DFT results

At the r2SCAN+rVV10 level, CdSe4Tl2Zr [I-42m, No. 121] shows a density of 6.92 g/cm³ and a cohesive energy of 3.75 eV/atom.
At the r2SCAN+rVV10 level, N3SY4 [R-3m, No. 166] shows a bulk modulus of 146 GPa.
According to r2SCAN+rVV10, C3Hf2Se2Ta2 [P-3m1, No. 164] has a magnetic moment of 0.00 μB per atom.
According to r2SCAN, Ir5Li3NiZn [Cm, No. 8] has a formation energy of -0.20 eV per atom.
At the PBEsol, with the gap widened to HSE06's level, AuBa2Bi [Fm-3m, No. 225] (carriers: electrons) shows an electronic permittivity with the gap widened to HSE06's of 19.8 and a static permittivity with the gap widened to HSE06's of 35.4.
According to phonons alone in r2SCAN, at 300 K, AsIr2Li [Fm-3m, No. 225] has a mean free path of electrons at 300 K in r2SCAN of 25.6 nm.
At the r2SCAN+rVV10 level, ordered In0.875Ga0.125P [F-43m, No. 216] shows a formation energy of -0.36 eV per atom.
According to the Bethe-Salpeter equation (on r2SCAN's bands), ClNdO [P4/nmm, No. 129] has a binding energy of the lowest singlet exciton by the Bethe-Salpeter equation of 0.368 eV, a height of the first bright exciton above the lowest singlet of 146 meV, a separation of the lowest singlet from the first that isn't dark of 146 meV, a total oscillator strength of the first bright exciton of 0.70 per nm³, a best-polarised oscillator strength of the first bright exciton of 1.0 per nm³ and a height of the lowest singlet exciton above the lowest triplet of 36.7 meV.
At the HSE06 level, CSY2 [C2/m, No. 12] shows a density of 4.55 g/cm³ and an energy above competing phases of 259 meV/atom.
According to r2SCAN, CuMg4Pd [I422, No. 97] has a shear modulus of 26 GPa and a Young's modulus of 69 GPa.
According to r2SCAN, HfMgN3Ta [P63mc, No. 186] has a volume of 10.8 Å³ per atom.
At the HSE06 level, O6Pb2TiZr [R3m, No. 160] shows a calculated least direct gap of 3.93 eV.
At the r2SCAN level, Lu2N3Zr [I4/mmm, No. 139] shows a bulk modulus of 212 GPa.
According to r2SCAN, BaO3Ta [Pm-3m, No. 221] has a spin polarisation of the current, negative for the minority spin of 0.00 %, a lowest plasma frequency of any direction of 4.89 eV, a highest plasma frequency of any direction of 4.89 eV, a resistivity times mean free path of 15.1 10⁻¹⁶ Ω m², a resistivity times mean free path, along the best axis of 15.1 10⁻¹⁶ Ω m² and a resistivity times mean free path, along the worst axis of 15.1 10⁻¹⁶ Ω m².
According to r2SCAN, O15Zr8 [P1, No. 1] has a volume of 12.2 Å³ per atom.
At the G0W0 with spin-orbit coupling level, Cs2BiSb [P212121] shows a calculated band gap of 1.12 eV.